DFT results

InGaZnO4 (R3m) containing 1.4×10²¹ cm⁻³ of Ti_Zn defects (11.1% of Zn sites), host crystal with unmixed Ga and Zn layers at its undoped r2SCAN lattice constants, regularly spaced neutral dopants, without spin-orbit effects
functional: TASK on r²SCAN geometries
remark: not checked against measurements
carrier group velocity at the Fermi surface divided by that of the pristine host band, corrected for the array's zone folding: 0.96
unfolded-band spectral weight at kF: 93 %
Ti band character at EF: 4.4 %
projection of the pristine host band onto the atom the dopant replaces, at the Fermi surface: 0.8 %

Si3Ge (P-4m2) with Sn on 4.17% of the Si sites (1.5×10²¹ cm⁻³), ordered alloy, periodic array of neutral dopants, site beside 2 Si and 2 Ge, at the undoped r2SCAN lattice, site symmetry mm2, no spin-orbit coupling
functional: HSE06 on r²SCAN geometries
remark: not checked against measurements; another form is close in energy, and other methods may prefer it
CB group velocity divided by that of the pristine host, corrected for supercell folding and taken at the level one electron per impurity atom would reach: 1
retained spectral weight (unfolded conduction band, at the level for 1 electron/dopant): 97 %
contribution of tin orbitals to the conduction band at the hypothetical Fermi surface for one electron per dopant: 4.1 %
pre-doping CB weight on the replaced atom at EF for 1 e⁻ per dopant: 3.0 %

titanium-doped P6₃mc ZnO with 2.08% substitution on the zinc sublattice (8.8×10²⁰ dopant atoms/cm³), neutral dopants on a regular lattice, r2SCAN cell of the dopant-free crystal, SOC off
functional: LAK on r²SCAN geometries
remark: not checked against measurements
carrier group velocity at the Fermi surface divided by that of the pristine host band, corrected for the array's zone folding: 0.97
unfolded-band spectral weight at kF: 95 %
Ti band character at EF: 2.7 %
projection of the pristine host band onto the atom the dopant replaces, at the Fermi surface: 0.9 %

Sb-doped 3C-SiC (F-43m, 7.6×10²⁰ cm⁻³, 1.56% of Si sites substituted), neutral dopants on a regular lattice, r2SCAN cell of the dopant-free crystal, SOC off
functional: LAK on r²SCAN geometries
remark: not checked against measurements
carrier group velocity at the Fermi surface divided by that of the pristine host band, corrected for the array's zone folding: 1
unfolded-band spectral weight at kF: 99 %
Sb band character at EF: 4.9 %
projection of the pristine host band onto the atom the dopant replaces, at the Fermi surface: 1.2 %